formula & system & method & remark & result \\
\hline
oxygen vacancy near the a-La2O3/a-HfO2 interface & distance to interface 1 = 4.9 Å, in a-La2O3, La coordination number 4 & hybrid DFT (HSE06) & one site in one model; the glass itself may hold the carrier; not converged with the cell's size; this method missed its lab check & thermodynamic charge-state transition energy (+1/0) measured from the valence band top of amorphous La2O3 3.72 eV; E_CBM(a-La2O3) − ε(+1/0) 1.01 eV; thermodynamic charge-state transition energy (+1/0) measured from the valence band top of amorphous HfO2 4.43 eV; E_CBM(a-HfO2) − ε(+1/0) 1.13 eV \\
an O vacancy with added NH near the interface of amorphous La2O3 on amorphous SiO2 & 0.5 Å into the amorphous La2O3 from interface 1 & DFT (r2SCAN) & one site in one model; a metastable level in HSE06; the glass itself may hold the carrier; the passivant doesn't stay bonded at the defect; includes a wider rearrangement of the stack; an unsure charge correction; its depth differs with its charge; the same calculation in HSE06 missed its lab check & thermodynamic charge-state transition energy (+4/+3) measured from the valence band top of amorphous La2O3 0.55 eV \\